Calculated properties

ZnICl (space group I2<sub>1</sub>2<sub>1</sub>2<sub>1</sub>, #24); DD-r2SCANH with spin-orbit coupling; calculated VBM–CBM gap: 5.65 eV
CsLi<sub>4</sub>BrCl<sub>4</sub> (space group Amm2, #38); HSE06; calculated VBM–CBM gap: 5.90 eV
spinel MgGa2O4 (space group Fd-3m); HSE06; calculated VBM–CBM gap: 5.15 eV
MgGaGeN<sub>3</sub> (space group Cc, #9); HSE06; calculated VBM–CBM gap: 3.81 eV